Simulation summary

* solid Mg(tmeda)(hfac)2, molecular crystal, space group C2/c, 2 formula units per primitive cell: rev-vdW-DF2 (remark: this method missed its lab check on differences between like compounds; this functional's sublimation energies depend on the pseudopotentials) sublimation energy at 0 K without ZPE 121.9 kJ/mol, latent heat of sublimation at 298 K, estimated by subtracting 2RT from the static energy 117.0 kJ/mol, E(unrelaxed isolated molecule) − E(crystal per molecule) 126.2 kJ/mol, energy change on relaxing an isolated molecule from its crystal geometry -4.2 kJ/mol
* dried amorphous SiO2, with strained, exposed Si and 1.4 free OH per nm², C atom (bonded to H, O and C) of intact adsorbed benzaldehyde, coverage 0.69 per nm²: HSE06 ΔSCF on r²SCAN+rVV10 geometries (remark: its lab check passed, but had no case like this; one small patch, and a learned potential made the glass; the surface is metastable, as it has a lower form; at best metastable, as a reacted form is lower; less sure, as electrons probably drifted into a level that the hole pulls down) C 1s core ionization energy (relative to the vacuum level of the surface with no adsorbate, calibrated using one experimental peak) 294.04 eV